Computed values

[transition-state theory on HSE06-D3(BJ)//r2SCAN+rVV10 with a CCSD(T) cluster correction] (101) face of α-cristobalite (SiO2) bearing 4.9 single silanols (≡Si–OH) per square nanometre, reaction OH* + NH3 → NH2* + H2O (surface group's replacement), 1.63 nm² surface cell (remark: not checked against measurements; a higher saddle may lie on the way): log10 of the rate constant of crossing the barrier in s⁻¹ (from the adsorbed state, 300 °C) = -5.3, log10 of the rate constant of crossing the barrier in s⁻¹ (from the adsorbed state, 400 °C) = -2.9
[transition-state theory on rev-vdW-DF2//r2SCAN+rVV10] bare a-InGaZnO4, reaction AlMe2(OiPr) → AlMe(OiPr)* + Me* (dissociative adsorption), 1.16 nm² surface cell (remark: r2SCAN+rVV10 missed its lab check on barriers; a lower path may exist; one patch of a glass that a learned potential made): log10 of the rate constant of crossing the barrier in s⁻¹ (from the adsorbed state, 100 °C) = 5.4, log10 of the rate constant of crossing the barrier in s⁻¹ (from the adsorbed state, 200 °C) = 6.8, log10 of the rate constant of crossing the barrier in s⁻¹ (from the adsorbed state, 300 °C) = 7.7, log10 of the rate constant of crossing the barrier in s⁻¹ (from the adsorbed state, 400 °C) = 8.3
[transition-state theory on HSE06-D3(BJ)//r2SCAN+rVV10] hydroxylated α-Al2O3(0001), with 15.3 bridging OH per nm², reaction O-H* + O-B(OH)2* → (O)2B(OH)* + H2O (condensation; following O-H* + BCl3 → O-BCl2* + HCl and then O-BCl2* + H2O → O-BCl(OH)* + HCl and then O-BCl(OH)* + H2O → O-B(OH)2* + HCl; the grafted B is bonded to one O of the surface), 1.37 nm² surface cell (remark: not checked against measurements): log10 of the rate constant of crossing the barrier in s⁻¹ (100 °C) = -9.6, log10 of the rate constant of crossing the barrier in s⁻¹ (200 °C) = -4.9, log10 of the rate constant of crossing the barrier in s⁻¹ (300 °C) = -1.9, log10 of the rate constant of crossing the barrier in s⁻¹ (400 °C) = 0.2
[transition-state theory on RPBE//r2SCAN+rVV10] hydroxylated anatase TiO2(001) surface with a terminal OH density of 4.7 nm⁻², reaction O-Ti(NMe2)3* → O-TiH(NMe2)2* + MeN=CH2 (β-hydride elimination; following O-H* + Ti(NMe2)4 → O-Ti(NMe2)3* + HNMe2; the grafted Ti is bonded to one O of the surface), surface cell area 1.28 nm² (remark: not checked against measurements; the saddle may be that of another motion; the starting surface has a lower form): log10 of the rate constant of crossing the barrier in s⁻¹ (100 °C) = -15.6, log10 of the rate constant of crossing the barrier in s⁻¹ (200 °C) = -9.5, log10 of the rate constant of crossing the barrier in s⁻¹ (300 °C) = -5.6, log10 of the rate constant of crossing the barrier in s⁻¹ (400 °C) = -2.8
[transition-state theory on RPBE//r2SCAN+rVV10] bare germanium (001) wafer surface, 2×1 reconstructed, reaction In (second layer) + Ge (top layer) → In (top layer) + Ge (second layer) (direct exchange between the top two layers; the two bonded atoms swap places directly, with no adatom or vacancy to help), surface cell area 2.56 nm² (remark: not checked against measurements; the reference surface relaxed to a lower form): log10 of the rate constant of crossing the barrier in s⁻¹ (300 °C) = 9.8, log10 of the rate constant of crossing the barrier in s⁻¹ (400 °C) = 10.3, log10 of the rate constant of crossing the barrier in s⁻¹ (500 °C) = 10.7
[transition-state theory on r2SCAN+rVV10] β-Si3N4(0001) terminated with 6.0 NH2 and 6.0 NH groups per nm², reaction N-Zr(NMe2)3* + NH3 → N-Zr(NH2)(NMe2)2* + HNMe2 (co-reactant's ligand exchange; following N-H* + Zr(NMe2)4 → N-Zr(NMe2)3* + HNMe2; the grafted Zr is bonded to one NH and one NH2 of the surface), surface cell area 1.50 nm² (remark: this method missed its lab check on barriers): log10 of the rate constant of crossing the barrier in s⁻¹ (from the adsorbed state, 300 °C) = 4.6, log10 of the rate constant of crossing the barrier in s⁻¹ (from the adsorbed state, 400 °C) = 5.7
[transition-state theory on ωB97M-V//r2SCAN+rVV10] bare bixbyite Y2O3(111) surface, ligand transfer O* + SiF4 → O-SiF3* + F*, which hands F to a top Y atom (originally bonded to 5 O), surface unit cell of 1.94 nm² (remark: not checked against measurements; the barrier may be largely the molecule's release from another site; the ligand ends on another atom): log10 of the rate constant of crossing the barrier in s⁻¹ (from the adsorbed state, 150 °C) = 9.4, log10 of the rate constant of crossing the barrier in s⁻¹ (from the adsorbed state, 250 °C) = 10.2, log10 of the rate constant of crossing the barrier in s⁻¹ (from the adsorbed state, 350 °C) = 10.7
[transition-state theory on HSE06-D3(BJ)//r2SCAN+rVV10] dimerized silicon (100)-(2×1) with one Si–H bond per dimer atom, reaction Si-H* + Al2Me6 → Si-Al2Me5* + CH4 (ligand exchange on a hydrogen-ended surface), 1.18 nm² surface cell (remark: not checked against measurements): log10 of the rate constant of crossing the barrier in s⁻¹ (from the adsorbed state, 100 °C) = -8.3, log10 of the rate constant of crossing the barrier in s⁻¹ (from the adsorbed state, 200 °C) = -3.8, log10 of the rate constant of crossing the barrier in s⁻¹ (from the adsorbed state, 300 °C) = -0.9, log10 of the rate constant of crossing the barrier in s⁻¹ (from the adsorbed state, 400 °C) = 1.1